Computed values

Compound  Symmetry  Functional  Result
gadolinium metaborate (GdB₃O₆)  C2/c  r2SCAN, with HSE06's ε∞  highest vibration at Γ, with the longitudinal shift 1580 cm⁻¹
FeTiTaO₆  P4₂nm  r2SCAN+U, with HSE06's ε∞  highest vibration at Γ, with the longitudinal shift 841 cm⁻¹; largest principal refractive index 2.45
TiNbVO₆  C2/m  r2SCAN, with HSE06's ε∞  highest vibration at Γ, with the longitudinal shift 946 cm⁻¹; largest principal refractive index 2.25
TiVO₃  R3c  r2SCAN+U, with HSE06's ε∞  highest vibration at Γ, with the longitudinal shift 677 cm⁻¹; largest principal refractive index 3.12
NiV2O6  C2/m  r2SCAN+U, with HSE06's ε∞  highest vibration at Γ, with the longitudinal shift 1004 cm⁻¹; static birefringence 1.38
SrFe₂O₄  Pnma  r2SCAN+U, with HSE06's ε∞  highest vibration at Γ, with the longitudinal shift 615 cm⁻¹; largest principal refractive index 2.29
Ba₂VWO₆  Fm3̄m  r2SCAN+U, with HSE06's ε∞  highest vibration at Γ, with the longitudinal shift 731 cm⁻¹; largest principal refractive index 2.55
Fe₉O₁₀  P1̄  r2SCAN+U, with HSE06's ε∞  highest vibration at Γ, with the longitudinal shift 596 cm⁻¹; largest principal refractive index 2.53
Mn6Sb2S9  P-31m  r2SCAN+rVV10, with HSE06's ε∞  highest vibration at Γ, with the longitudinal shift 307 cm⁻¹; largest principal refractive index 3.14
CmTiMoO6  Pna21  r2SCAN+U, with HSE06's ε∞  highest vibration at Γ, with the longitudinal shift 838 cm⁻¹; largest principal refractive index 2.42
NpWO₆  I4/m  r2SCAN+U, with HSE06's ε∞  highest vibration at Γ, with the longitudinal shift 957 cm⁻¹; largest principal refractive index 2.47
BaSrMn2O6  Fm-3m  r2SCAN+U, with HSE06's ε∞  highest vibration at Γ, with the longitudinal shift 730 cm⁻¹; largest principal refractive index 2.82
SrBiFeTiO₆  R3  r2SCAN+U, with HSE06's ε∞  highest vibration at Γ, with the longitudinal shift 779 cm⁻¹
Sr₂TiVO₆  I4/mmm  r2SCAN+U, with HSE06's ε∞  highest vibration at Γ, with the longitudinal shift 831 cm⁻¹; largest principal refractive index 2.35
Ba2CuF6  Cmce  r2SCAN+U+rVV10, with HSE06's ε∞  highest vibration at Γ, with the longitudinal shift 561 cm⁻¹; total width of the hyperbolic ranges 301 cm⁻¹
triclinic gadolinium pyrosilicate  -  r2SCAN, with HSE06's ε∞  highest vibration at Γ, with the longitudinal shift 1080 cm⁻¹
distrontium cuprate (Sr₂CuO₃)  Immm  r2SCAN+U, with HSE06's ε∞  highest vibration at Γ, with the longitudinal shift 616 cm⁻¹; static birefringence 0.37
monoclinic wolframite-type copper tungstate  P2/c  r2SCAN+U, with HSE06's ε∞  highest vibration at Γ, with the longitudinal shift 952 cm⁻¹; largest principal refractive index 2.27
MnTiO₄  Cmmm  r2SCAN+U, with PBEsol+U's ε∞  highest vibration at Γ, with the longitudinal shift 801 cm⁻¹; static birefringence 1.71
eskolaite (chromia)  -  r2SCAN+U, with HSE06's ε∞  highest vibration at Γ, with the longitudinal shift 747 cm⁻¹
Magnéli phase Ti₅O₉  -  r2SCAN+U, with HSE06's ε∞  highest vibration at Γ, with the longitudinal shift 827 cm⁻¹; largest principal refractive index 3.01
MnTi₂O₅  Cmcm  r2SCAN+U, with HSE06's ε∞  highest vibration at Γ, with the longitudinal shift 844 cm⁻¹; static birefringence 1.04
TiVO₄  Aem2  r2SCAN, with HSE06's ε∞  highest vibration at Γ, with the longitudinal shift 1018 cm⁻¹; largest principal refractive index 2.39
Na₂CuTiO₄  P1̄  r2SCAN+U, with HSE06's ε∞  highest vibration at Γ, with the longitudinal shift 741 cm⁻¹; static birefringence 3.07